First-principles data

Within the relaxation of a second structure type (r²SCAN), NaCaSb [P-62m] is found to have a DFT bandgap difference (half-Heusler minus original structure) of 0.60 eV and a volume difference of the half-Heusler phase relative to the original structure of 15.0 %.